Simulation summary

gaseous GaMe2(NCO)⁻, doublet, anion of: (isocyanato)dimethylgallium | ωB97X-D3(BJ) | charge on the Ga atom from Hirshfeld population analysis (HPA) 0.17 e | Hirshfeld group charge of each methyl ligand -0.31 e | Hirshfeld charge on the isocyanato ligand -0.56 e | unpaired spin population on gallium from Hirshfeld analysis 0.72 | Hirshfeld spin population per CH3 ligand 0.11 | Hirshfeld spin population on the isocyanato ligand 0.07
gaseous GaMe3(NCMe), name: (acetonitrile)trimethylgallium | ωB97X-D3(BJ) | charge on the Ga atom from Hirshfeld population analysis (HPA) 0.42 e | Hirshfeld group charge of each methyl ligand -0.22 e | Hirshfeld charge on the acetonitrile ligand 0.23 e
gaseous GaMe2(iPr), name: isopropyldimethylgallium | ωB97X-D3(BJ) | charge on the Ga atom from Hirshfeld population analysis (HPA) 0.51 e | Hirshfeld group charge of each methyl ligand -0.17 e | Hirshfeld charge q(iPr) -0.16 e
gaseous GaCl(NH2)⁺, singlet, cation of: amidochlorogallium | ωB97X-D3(BJ) | charge on the Ga atom from Hirshfeld population analysis (HPA) 0.92 e | charge on the Cl atom from Hirshfeld population analysis (HPA) 0.03 e | net Hirshfeld charge on the amido (NH2) group 0.05 e
gaseous GaMe2(NSi2H6), name: (disilylamido)dimethylgallium | ωB97X-D3(BJ) | charge on the Ga atom from Hirshfeld population analysis (HPA) 0.56 e | Hirshfeld group charge of each methyl ligand -0.13 e | Hirshfeld charge on the disilylamido ligand -0.30 e
gaseous GaF3(CO)⁺, doublet, in loosely held pieces, cation of: carbonyltrifluorogallium | ωB97X-D3(BJ) (remark: DFT may falsely share the charge between the ion's pieces) | charge on the Ga atom from Hirshfeld population analysis (HPA) 1.01 e | lowest F Hirshfeld atomic charge -0.19 e | most positive stockholder (Hirshfeld) charge of any F atom -0.02 e | unpaired spin population on gallium from Hirshfeld analysis 0.01 | least positive Hirshfeld spin population of any fluorine atom 0.01 | maximum Hirshfeld spin population on a single F atom 0.25
gaseous GaCl(PH3), name: chloro(phosphine)gallium | ωB97X-D3(BJ) | charge on the Ga atom from Hirshfeld population analysis (HPA) 0.23 e | charge on the Cl atom from Hirshfeld population analysis (HPA) -0.31 e | sum of Hirshfeld atomic charges over the phosphine ligand 0.09 e